Calculations on FeSbO3 [Cmc21] with r²SCAN+U yield a density of 5.46 g/cm³ and an energy above competing phases of 75 meV/atom.
With rev-vdW-DF2, we obtain for Sr2Sb2Te3 [C2/c, #15] a density of 5.20 g/cm³ and a states at Fermi level of 0.013 per eV per atom.
Calculations on TiO2 [P3_121, #152] with r2SCAN yield a density of 2.46 g/cm³, an energy above competing phases of 135 meV/atom and a cohesive energy of 6.65 eV/atom. Experimentally, TiO2 (rutile, P42/mnm) has a density of 4.24 g/cm³ and a cohesive energy of 6.6 eV per atom.
Calculations on Mo4RhB4 [P-4m2, #115] with r2SCAN yield a density of 9.08 g/cm³, an energy above competing phases of 56 meV/atom, a cohesive energy of 6.29 eV/atom and a states at Fermi level of 0.35 per eV per atom.
Calculations on MoCoPd3P5 [P2_1, #4] with r²SCAN+rVV10 yield a density of 7.05 g/cm³, an energy above competing phases of 86 meV/atom, a cohesive energy of 4.68 eV/atom and a states at Fermi level of 0.31 per eV per atom.
With r2SCAN, we obtain for BaMn3RuF11 [P63] a density of 4.50 g/cm³, an energy above competing phases of 75 meV/atom and a cohesive energy of 4.61 eV/atom.
Calculations on Ca3LaAlAs4 [P2_1/c, #14] with r2SCAN yield a density of 4.12 g/cm³, an energy above competing phases of 27 meV/atom and a cohesive energy of 4.17 eV/atom.
With r2SCAN, we obtain for LaF [P4/nmm, #129] a density of 5.30 g/cm³, an energy above competing phases of 185 meV/atom, a cohesive energy of 5.22 eV/atom and a states at Fermi level of 0.28 per eV per atom.
With r²SCAN+rVV10, we obtain for Ag2InSbO6 [Pnma, #62] a density of 6.99 g/cm³, an energy above competing phases of 85 meV/atom, a cohesive energy of 3.95 eV/atom and a states at Fermi level of 0.14 per eV per atom.
With r2SCAN, we obtain for CoSn2 [I4/mcm, #140] a density of 9.04 g/cm³, a cohesive energy of 3.64 eV/atom and a states at Fermi level of 0.294 per eV per atom.
With r²SCAN+rVV10, we obtain for GeB2Se5 [P4_2/mcm, #132] a density of 4.18 g/cm³, an energy above competing phases of 117 meV/atom and a cohesive energy of 3.89 eV/atom.
Calculations on SrRu2Te5 [P2_1/c, #14] with r2SCAN yield a density of 7.12 g/cm³, an energy above competing phases of 53 meV/atom and a cohesive energy of 3.97 eV/atom.
Calculations on LaPO4 [Pnma, #62] (NM calculation) with r²SCAN+rVV10 yield a density of 4.71 g/cm³ and a cohesive energy of 6.50 eV/atom. In experiments on LaPO4 (monazite, P21/c), the density is 5.08 g/cm³ (calculated from cell).
Calculations on Ca4SiO2 [Cmmm, #65] with r2SCAN yield a density of 2.44 g/cm³, an energy above competing phases of 268 meV/atom, a cohesive energy of 4.49 eV/atom and a states at Fermi level of 0.27 per eV per atom.
With r2SCAN, we obtain for Sc3AlCrN5 [P2/c, #13] a density of 4.64 g/cm³, an energy above competing phases of 76 meV/atom and a cohesive energy of 6.05 eV/atom.
With r²SCAN+rVV10, we obtain for MgAlAsTe [P3m1, #156] a density of 4.29 g/cm³, an energy above competing phases of 189 meV/atom and a cohesive energy of 3.41 eV/atom.